Calculated properties

[rev-vdW-DF2] transition state of fluorine in-diffusion at the Si–Ti-terminated Ti5Si3(0001) surface, F overlayer of areal density 4.2 nm⁻² (2 atoms per cell), most weakly held atom between its optimal sites on the surface and no more than 2.15 Å beneath it, remainder left adsorbed (remark: the saddle leads to a state with another adatom moved): vertical position of F above the clean surface's outermost atoms = -0.45 Å, nearest F–Ti separation = 2.03 Å, minimum separation between this F and the remaining F adatoms = 3.23 Å, Bader charge on F = -0.85 e